Computed values

At the r2SCAN meta-GGA level, a Ga atom (bonded to 4 O; 2.93 Å from the defect) at interstitial H (charge -1; as a hydroxyl; nearest metals In at 2.6 Å, In at 2.8 Å, Ga at 2.9 Å, Ga at 3.0 Å and Ga at 3.4 Å) in amorphous indium-gallium oxide (1:2 In:Ga) (remark: not checked against measurements; a learned potential made the glass; metals trap two of the electrons, and in HSE06 such forms are almost never as stable as charge +1; without the cell's charged background, about 0.2 eV higher per unit of positive charge; with the core hole its sign may differ) shows an initial-state Ga 1s core-level binding energy shift relative to the Ga average in the defect-free film of -0.46 eV and a change in the atom's initial-state Ga 1s binding energy on introducing the defect of -0.22 eV. At the r2SCAN meta-GGA level, a Ga atom (bonded to 4 O; 3.81 Å from the defect) at interstitial H (charge +1; as a hydroxyl; nearest metals Zn at 2.3 Å, Zn at 2.4 Å, Ga at 2.5 Å, Ga at 2.8 Å and In at 3.2 Å) in amorphous InGaZnO4 (cooled at 270 K/ps) (remark: not checked against measurements; a learned potential made the glass; without the cell's charged background, about 0.2 eV higher per unit of positive charge; with the core hole its sign may differ) shows an initial-state Ga 1s core-level binding energy shift relative to the Ga average in the defect-free film of 0.39 eV and a change in the atom's initial-state Ga 1s binding energy on introducing the defect of -0.12 eV. According to r2SCAN meta-GGA, a Ga atom (neighbours O at 1.83, 1.84 and 1.85 Å; H at 1.60 Å; nearest metal Ga at 3.10 Å; 1.6 Å from the defect) at an O vacancy holding two H (charge +2; as one H on metal and a hydroxyl; the missing O was bonded to 2 In and 1 Ga; nearest metals Ga at 1.8 Å, In at 2.2 Å, In at 2.4 Å, Ga at 3.4 Å and Zn at 3.5 Å) in amorphous In-Ga-Zn oxide (In:Ga:Zn = 3:1:2) (remark: not checked against measurements; a learned potential made the glass; without the cell's charged background, about 0.2 eV higher per unit of positive charge; with the core hole its sign may differ) has an initial-state Ga 1s core-level binding energy shift relative to the Ga average in the defect-free film of 0.64 eV and a change in the atom's initial-state Ga 1s binding energy on introducing the defect of 0.56 eV. According to r2SCAN meta-GGA, a Ga atom (bonded to 5 O; 3.72 Å from the defect) at interstitial H (charge -1; as a hydroxyl; nearest metals Ga at 2.4 Å, Ga at 2.7 Å, In at 2.7 Å, Ga at 2.9 Å and Ga at 3.6 Å) in amorphous indium-gallium oxide (1:5 In:Ga) (remark: not checked against measurements; a learned potential made the glass; metals trap two of the electrons, and in HSE06 such forms are almost never as stable as charge +1; includes a lasting rearrangement of the glass; without the cell's charged background, about 0.2 eV higher per unit of positive charge; with the core hole its sign may differ) has an initial-state Ga 1s core-level binding energy shift relative to the Ga average in the defect-free film of -0.60 eV and a change in the atom's initial-state Ga 1s binding energy on introducing the defect of -0.23 eV. According to r2SCAN meta-GGA, a Ga atom (bonded to 4 O; 3.46 Å from the defect) at an O vacancy (charge +2; the missing O was bonded to 2 In and 1 Ga; nearest metals In at 2.3 Å, Ga at 2.4 Å, In at 2.4 Å, In at 2.7 Å and Ga at 3.5 Å) in amorphous oxide with a metal composition of In:Ga:Zn = 2:1:1 (remark: not checked against measurements; a learned potential made the glass; includes a lasting rearrangement of the glass; without the cell's charged background, about 0.2 eV higher per unit of positive charge; with the core hole its sign may differ) has an initial-state Ga 1s core-level binding energy shift relative to the Ga average in the defect-free film of 0.29 eV and a change in the atom's initial-state Ga 1s binding energy on introducing the defect of 0.16 eV. At the r2SCAN meta-GGA level, a Ga atom (bonded to 5 O; to 4 O without the defect; 3.60 Å from the defect) at interstitial H (charge +1; as a hydroxyl; nearest metals Ga at 2.4 Å, In at 2.6 Å, In at 2.7 Å, In at 3.0 Å and Ga at 3.3 Å) in amorphous oxide with a metal composition of In:Ga:Zn = 2:2:1 (remark: not checked against measurements; a learned potential made the glass; includes a lasting rearrangement of the glass; without the cell's charged background, about 0.2 eV higher per unit of positive charge; with the core hole its sign may differ) shows an initial-state Ga 1s core-level binding energy shift relative to the Ga average in the defect-free film of -0.14 eV and a change in the atom's initial-state Ga 1s binding energy on introducing the defect of 0.05 eV. At the r2SCAN meta-GGA level, a Ga atom (bonded to 4 O; 2.45 Å from the defect) at interstitial H (charge -1; as a hydroxyl; nearest metals Ga at 2.4 Å, Ga at 2.5 Å, In at 2.6 Å, Zn at 3.0 Å and In at 3.1 Å) in amorphous oxide with a metal composition of In:Ga:Zn = 5:1:3 (remark: not checked against measurements; a learned potential made the glass; it may ionize in a larger cell; metals trap two of the electrons, and in HSE06 such forms are almost never as stable as charge +1; includes a lasting rearrangement of the glass; without the cell's charged background, about 0.2 eV higher per unit of positive charge; with the core hole its sign may differ) shows an initial-state Ga 1s core-level binding energy shift relative to the Ga average in the defect-free film of -0.21 eV and a change in the atom's initial-state Ga 1s binding energy on introducing the defect of 0.22 eV. According to r2SCAN meta-GGA, a Ga atom (neighbours O at 1.79, 1.84, 1.86 and 1.87 Å; nearest metal Ga at 2.90 Å) in amorphous oxide with a metal composition of In:Ga:Zn = 1:3:2 (quenched sample no. 2, free of defects) (remark: not checked against measurements; a learned potential made the glass) has an initial-state Ga 1s core-level binding energy shift relative to the Ga average in the defect-free film of 0.31 eV. At the r2SCAN meta-GGA level, a Ga atom (bonded to 5 O; 3.56 Å from the defect) at interstitial H (charge -1; as H on metal; nearest metals In at 1.8 Å, In at 2.5 Å, In at 2.9 Å, Zn at 3.3 Å and Zn at 3.5 Å) in amorphous In-Ga-Zn oxide (In:Ga:Zn = 4:1:1) (remark: not checked against measurements; a learned potential made the glass; usually not the lowest form at this charge; includes a lasting rearrangement of the glass; without the cell's charged background, about 0.2 eV higher per unit of positive charge; with the core hole its sign may differ) shows an initial-state Ga 1s core-level binding energy shift relative to the Ga average in the defect-free film of -0.15 eV and a change in the atom's initial-state Ga 1s binding energy on introducing the defect of -0.10 eV. At the r2SCAN meta-GGA level, a Ga atom (bonded to 4 O; 3.53 Å from the defect) at interstitial H (charge +1; as a hydroxyl; nearest metals Ga at 2.4 Å, Zn at 2.6 Å, In at 2.6 Å, Ga at 3.1 Å and Ga at 3.5 Å) in amorphous oxide with a metal composition of In:Ga:Zn = 1:1:4 (remark: not checked against measurements; a learned potential made the glass; without the cell's charged background, about 0.2 eV higher per unit of positive charge; with the core hole its sign may differ) shows an initial-state Ga 1s core-level binding energy shift relative to the Ga average in the defect-free film of -0.08 eV and a change in the atom's initial-state Ga 1s binding energy on introducing the defect of 0.15 eV. At the r2SCAN meta-GGA level, a Ga atom (bonded to 4 O; 3.87 Å from the defect) at an O vacancy holding two H (charge 0; as two H on metals; the missing O was bonded to 2 In, 1 Ga and 1 Zn; nearest metals In at 1.8 Å, Ga at 2.1 Å, Zn at 2.4 Å, In at 2.4 Å and In at 3.4 Å) in amorphous oxide with a metal composition of In:Ga:Zn = 2:3:1 (remark: not checked against measurements; a learned potential made the glass; with the core hole its sign may differ) shows an initial-state Ga 1s core-level binding energy shift relative to the Ga average in the defect-free film of -0.45 eV and a change in the atom's initial-state Ga 1s binding energy on introducing the defect of -0.13 eV. At the r2SCAN meta-GGA level, a Ga atom (bonded to 4 O; 3.15 Å from the defect) at interstitial H (charge +1; as a hydroxyl; nearest metals Ga at 2.4 Å, Ga at 2.7 Å, In at 2.8 Å, Ga at 3.1 Å and Ga at 3.4 Å) in amorphous In-Ga-Zn oxide (In:Ga:Zn = 3:2:1) (remark: not checked against measurements; a learned potential made the glass; without the cell's charged background, about 0.2 eV higher per unit of positive charge; with the core hole its sign may differ) shows an initial-state Ga 1s core-level binding energy shift relative to the Ga average in the defect-free film of 0.01 eV and a change in the atom's initial-state Ga 1s binding energy on introducing the defect of 0.05 eV. According to r2SCAN meta-GGA, a Ga atom (bonded to 4 O; to 5 O without the defect; 2.71 Å from the defect) at an O vacancy (charge +2; the missing O was bonded to 3 Ga; nearest metals Ga at 2.3 Å, Ga at 2.4 Å, Ga at 2.7 Å, Ga at 3.0 Å and Ga at 3.3 Å) in a-Ga2O3 (remark: not checked against measurements; a learned potential made the glass; without the cell's charged background, about 0.2 eV higher per unit of positive charge; with the core hole its sign may differ) has an initial-state Ga 1s core-level binding energy shift relative to the Ga average in the defect-free film of 0.79 eV and a change in the atom's initial-state Ga 1s binding energy on introducing the defect of 0.87 eV.